DFT results

formula	space group	system	method	work function [eV]
YMgSi(112) slab	No. 139	-	DFT-r2SCAN	3.91
CsCl-type ruthenium monosilicide(211) slab	No. 221	-	DFT-r2SCAN	4.60
CsPt4Ge4	I4/m	(100) surface	DFT-PBE	3.00
AcTe	Fm-3m	(100) surface	DFT-PBE	2.64
tetragonal BaNi2As2	I4/mmm	(102) surface, no spin	DFT-r2SCAN	3.78
PdSbSe	P213	(100) surface	r²SCAN+rVV10	4.92
ThSi2	P6/mmm	(20-21) surface	r²SCAN+rVV10	3.96
TlNi2S2(001) slab	No. 139	spin polarization neglected	DFT-PBE	3.14
CaTa3Mo2N4(001) slab	No. 11	-	DFT-PBE	2.09
Heusler ScPt2Al(111) slab	-	-	DFT-r2SCAN	4.62
RaPtP(210) slab	No. 198	-	DFT-r2SCAN	2.59
Er3Pt2(01-12) slab	No. 164	-	DFT-r2SCAN	3.31
SrNi2B2(001) slab	No. 139	spin polarization neglected	DFT-r2SCAN	2.38
BaSn2(11-20) slab	No. 164	-	DFT-PBE	3.56
Lu2YON2(010) slab	No. 71	-	DFT-PBE	2.21
TiP2	Cmc21	(010) surface	DFT-r2SCAN	5.23
CsPt2Zn2(103) slab	No. 139	-	r²SCAN+rVV10	3.06
AcGaGe(01-12) slab	No. 164	-	DFT-r2SCAN	3.36
L10 NiZn(100) slab	No. 123	spin polarization neglected	DFT-PBE	4.04
MoP2	C2/m	(20-1) surface	DFT-r2SCAN	5.36
PdPtSi(100) slab	No. 62	-	DFT-r2SCAN	5.01
Ti4As5(0001) slab	No. 187	-	DFT-r2SCAN	5.43
antiperovskite Ca3SnO(110) slab	No. 221	-	DFT-PBE	1.90
PtZn(211) slab	No. 221	-	DFT-r2SCAN	4.78